1. IrAl (CsCl prototype), Σ5 (310)[001] symmetric tilt grain boundary, interstitial F, preferred interstitial site, areal solute density 1/0.85 nm⁻²: r2SCAN meta-GGA (remark: not checked against measurements) interstitial segregation energy with respect to bulk IrAl (negative if segregation is exothermic) -4.06 eV